First-principles data

Formula; Space group; System; Functional; Result
orthorhombic CoPd2Ni; #25; (110) face, 6.4 Å thick film; DFT (PBEsol); "density of states within about 0.2 eV of the Fermi level 1.315 states/eV per atom; spin polarisation near the Fermi level -71.79 %; largest spin moment on one atom 2.040 μB"
tetragonal Li4RhH4; #87; (001) face, 8.0 Å thick film; DFT (PBEsol); density of states within about 0.2 eV of the Fermi level 0.178 states/eV per atom